First-principles data

amorphous InGaZnO₄ cooled from the melt at 3 K/ps, O atom (bonded to 2 In and 1 Ga; 3.70 Å from the defect) at an O vacancy holding two H (charge +2; as one H on metal and a hydroxyl; the missing O was bonded to 3 Ga; nearest metals Ga at 1.6 Å, Ga at 2.1 Å, Ga at 2.7 Å, Ga at 2.9 Å and In at 3.4 Å) / HSE06 on r2SCAN geometries (remark: such values missed their lab check; a learned potential made the glass; includes a lasting rearrangement of the glass) / nuclear quadrupole coupling constant C_Q of ¹⁷O: 4.71 MHz
amorphous In-Zn oxide (In:Zn = 1:5), O atom (bonded to 3 In and 1 Zn; to 3 In and 2 Zn without the defect; 2.49 Å from the defect) at interstitial H (charge -1; as H on metal; nearest metals Zn at 1.7 Å, Zn at 1.9 Å, In at 2.5 Å, Zn at 2.6 Å and Zn at 2.7 Å) / r2SCAN meta-GGA (remark: such values missed their lab check; a learned potential made the glass; usually not the lowest form at this charge) / nuclear quadrupole coupling constant C_Q of ¹⁷O: -1.89 MHz / quadrupolar asymmetry parameter ηQ: 0.86